First-principles data

* NiCuTe in F-43m, #216, at 5 GPa: SevenNet-l3i5 (machine-learned potential) wavenumber of the lowest-lying optical phonon at the Brillouin zone centre (negative if imaginary) 111.6 cm^-1
* Mg3Se2Te in Imm2, #44: LDA wavenumber of the lowest-lying optical phonon at the Brillouin zone centre (negative if imaginary) 56.04 cm^-1
* AlGa3SbAs3 in Pm, #6: r²SCAN wavenumber of the lowest-lying optical phonon at the Brillouin zone centre (negative if imaginary) 49.34 cm^-1
* Cs2SrMg2S4 in C2/m, +0.8% biaxial strain in the (001) plane: MACE-MPA-0+D3(BJ) (machine-learned potential) wavenumber of the lowest-lying optical phonon at the Brillouin zone centre (negative if imaginary) 40.03 cm^-1
* Ag2LuGaSe2Te2 in C2, #5: HSE06 wavenumber of the lowest-lying optical phonon at the Brillouin zone centre (negative if imaginary) 25.66 cm^-1
* RbCuSe in P-6m2, #187: PBEsol wavenumber of the lowest-lying optical phonon at the Brillouin zone centre (negative if imaginary) 76.06 cm^-1
* SnGe3C2 in P3m1, at 2.5 GPa: LDA wavenumber of the lowest-lying optical phonon at the Brillouin zone centre (negative if imaginary) 69.02 cm^-1
* Ba4ZnAl in P4/mmm: PET-OMat-S (machine-learned potential) wavenumber of the lowest-lying optical phonon at the Brillouin zone centre (negative if imaginary) 23.01 cm^-1
* LiCa4B3N6 in Im-3m, #229: PBEsol (remark: doubtful: two programs disagree under PBEsol) wavenumber of the lowest-lying optical phonon at the Brillouin zone centre (negative if imaginary) 138.8 cm^-1
* Rh7Ga in Fm-3m, #225, +0.8% strain applied along the [001] axis: HSE06 wavenumber of the lowest-lying optical phonon at the Brillouin zone centre (negative if imaginary) 118.3 cm^-1
* K5AgO2S in P4/mmm, #123, fixed K5AuO2S cell: r²SCAN wavenumber of the lowest-lying optical phonon at the Brillouin zone centre (negative if imaginary) 51.34 cm^-1
* AgHg2BTe4 in I-4, #82: PBEsol wavenumber of the lowest-lying optical phonon at the Brillouin zone centre (negative if imaginary) 19.96 cm^-1
* AuMgBi in C2/m, #12, fixed AgMgBi cell: r²SCAN wavenumber of the lowest-lying optical phonon at the Brillouin zone centre (negative if imaginary) 26.46 cm^-1
* Co2B in I4/mcm, #140, +1.6% biaxial strain parallel to (001): MACE-MPA-0 (machine-learned potential) wavenumber of the lowest-lying optical phonon at the Brillouin zone centre (negative if imaginary) 153.4 cm^-1
* Zr2VCN2 in Cm, #8: PBEsol wavenumber of the lowest-lying optical phonon at the Brillouin zone centre (negative if imaginary) 149.2 cm^-1
* ZnCrO4 in P2/c, #13: PBEsol wavenumber of the lowest-lying optical phonon at the Brillouin zone centre (negative if imaginary) -89.94 cm^-1